Hg on the Sn site in rutile tin dioxide (charge 0, spin 1, about D2h symmetry, nucleus: Sn with 6 O at 2.06 to 2.07 Å, 5.73 Å from the atom with the most spin, mean of 8 alike) was studied in hybrid DFT (HSE06) (remark: the isotropic part lacks core polarization), where its smallest-magnitude principal value of the ¹¹⁹Sn hyperfine tensor equals 6.60 MHz, its ¹¹⁹Sn HFC tensor principal value (second largest in magnitude) equals 7.07 MHz and its tin-119 hyperfine tensor eigenvalue with the largest absolute value equals 7.19 MHz.